DFT results

PBEsol predicts that the (0001) surface of Li3Ga2 in R-3m (13.8 Å film) has a density of states within about 0.2 eV of the Fermi energy of 0.385 states/eV per atom.
r2SCAN+rVV10 predicts that the (11-20) TaSnS2 surface in P6_3/mmc (4.9 Å film) has a density of states within about 0.2 eV of the Fermi energy of 0.361 states/eV per atom.
rVV10 gives WP in P-6m2 a density of states within about 0.2 eV of the Fermi energy of 0.379 states/eV per atom and a ⟨v_F⟩ of 6.836 10⁵ m/s.
PBE gives the (100) TiCd surface in P4/nmm (5.7 Å film) a density of states within about 0.2 eV of the Fermi energy of 1.227 states/eV per atom.
PBEsol gives the (010) surface of Ni5CuAl6 in Cmmm (6.1 Å film) a density of states within about 0.2 eV of the Fermi energy of 0.476 states/eV per atom.
RPBE predicts that a (311) film of Al (about 11 Å thick, with In for the outermost Al) (remark: doubtful) has a density of states within about 0.2 eV of the Fermi energy of 0.343 states/eV per atom.
PBEsol gives a (11-20)-oriented surface of sudburyite (PdSb) (8.2 Å film) (remark: doubtful) a density of states within about 0.2 eV of the Fermi energy of 0.461 states/eV per atom.
r2SCAN gives the (111) Cu3Ni surface in Pm-3m (4.1 Å film) (remark: doubtful) a density of states within about 0.2 eV of the Fermi energy of 0.609 states/eV per atom.
RPBE predicts that a (001)-cut slab of Pt2Ni3Cu (about 12 Å thick ({101} on the underlying tetragonal axes), with Ir for the outermost Ni) has a density of states within about 0.2 eV of the Fermi energy of 1.332 states/eV per atom, a spin polarization P close to the Fermi level of -23.55 % and a maximum local spin moment of 0.584 μB.
PBE gives Sr2Ag2AsPb in P-6m2 a density of states within about 0.2 eV of the Fermi energy of 0.421 states/eV per atom.
PBEsol predicts that a (10-10)-cut slab of RuAl2 (about 15 Å thick ({211} on the underlying cubic axes), with Ge for the outermost Al) has a density of states within about 0.2 eV of the Fermi energy of 0.600 states/eV per atom.
PBEsol gives a (001) film of Cu (about 7 Å thick) a density of states within about 0.2 eV of the Fermi energy of 0.319 states/eV per atom.
LDA gives the (100) CaN2 surface in I4/mmm (7.1 Å film) a density of states within about 0.2 eV of the Fermi energy of 0.482 states/eV per atom.
PBEsol predicts that the (110) L10 FePd surface (5.7 Å film) has a density of states within about 0.2 eV of the Fermi energy of 1.008 states/eV per atom, a spin polarization P close to the Fermi level of -64.70 % and a maximum local spin moment of 3.164 μB.
r2SCAN gives a (100)-cut slab of Pd2InSb (about 8 Å thick (on the ordered crystal's own axes)) a density of states within about 0.2 eV of the Fermi energy of 0.422 states/eV per atom.
PBE+D3(BJ) predicts that TiVTe4 in P2/m has a density of states within about 0.2 eV of the Fermi energy of 0.582 states/eV per atom, a spin polarization P close to the Fermi level of 36.53 % and a maximum local spin moment of 1.251 μB.